Compound; Symmetry; Functional; Result
triclinic LiBiCuO3; P-1; r2SCAN shifted to the HSE06 gap; "refractive index at 589 nm (at 47° from b) 2.02; refractive index at 589 nm (at 32° from c) 2.23; refractive index at 589 nm (along a) 2.65"
tetragonal Mg4NiGa; I4/mcm; DFT-r2SCAN; "quadrupole coupling size (Ga) 10.0 MHz; highest NQR line (Ga) 5.01 MHz"
orthorhombic Ba2Rh5As4; Fmmm; DFT-r2SCAN; volume 20.1 Å³ per atom
tetragonal SrCoRhGe2; I-4m2; DFT-HSE06; computed band gap 0.00 eV
tetragonal Y3Rh2Ir; P4/mmm; DFT-r2SCAN; density 9.22 g/cm³
orthorhombic Sr2BiS4; Pbam; r2SCAN+rVV10; "quadrupole coupling size (Bi) 244 MHz; highest NQR line (Bi) 40.7 MHz"
orthorhombic CaPt3O6; Cmmm; DFT-HSE06; "computed least direct gap 1.11 eV; computed band gap with spin-orbit coupling 1.03 eV; computed least direct gap with spin-orbit coupling 1.03 eV"
BaPa2Se5; I4/mcm; r2SCAN+rVV10; volume 26.8 Å³ per atom
tetragonal La2CoGa10; I4/mmm; DFT-r2SCAN; "mean Bader basin volume (La) 22.9 Å³; mean Bader basin volume (Co) 14.7 Å³; mean Bader basin volume (Ga) 18.5 Å³"
orthorhombic LuSn2; Cmcm; DFT-r2SCAN; "permittivity at 633 nm (ε1) -4.6; permittivity at 633 nm (ε2) 21"
tetragonal V2NiAu; P4/mmm; DFT-r2SCAN; "plasma frequency 3.60 eV; rms Fermi velocity 2.68 ×10⁵ m/s; resistivity times mean free path 11.0 ×10⁻¹⁶ Ω m²; lowest plasma frequency 3.41 eV; highest plasma frequency 3.70 eV; resistivity times mean free path along best axis 10.1 ×10⁻¹⁶ Ω m²"
monoclinic Hf2Nb3P2; C2/m; DFT-r2SCAN; states at the Fermi level 0.45 per eV per atom